formula, functional, remark, result
Sn(100) on Ca-ended CaSnO3(010) (orthorhombic perovskite structure), r2SCAN+rVV10, this method failed a lab check: a work of adhesion's change between two substrates, interfacial work of separation 0.62 J m⁻²; Wad (capped at 2γ_metal) 0.62 J m⁻²; contact angle (CA) 87 degrees
cubic TiW (100) [bcc (100)]/TiO2 (100) (P4_2/mnm), r2SCAN+rVV10, -, shortest interatomic distance across the interface 1.88 Å; interface dipole Δ -1.66 eV